formula & symmetry & functional & remark & ΔE$_f$ [eV/atom] \\
\hline
K2NaZnF6 & Fm-3m & r2SCAN & - & -2.63 \\
NaScCdH6 & P-6 & HSE06 & - & -0.20 \\
rhombohedral Y$_2$ZnNi$_3$ intermetallic & #166 & PET-OMat-S (machine-learned potential) & - & -0.40 \\
SrNi2Zn3 & P6/mmm & HSE06 & doubtful: it includes the strain energy of another functional's geometry & -0.21 \\
orthorhombic tungsten tantalum carbide (WTaC$_2$) & #25 & LDA & - & -0.22 \\
rhombohedral tin rhenium sulfide (SnReS$_4$) & #160 & vdW-DF3-opt1 & - & -0.29 \\
orthorhombic niobium tungsten silicide (NbWSi) & #62 & PET-OMat-S (machine-learned potential) & - & -0.42 \\
monoclinic Hg$_3$SbAs$_2$P$_3$ & #8 & HSE06+D3(BJ) & doubtful: it includes the strain energy of another functional's geometry & 0.16 \\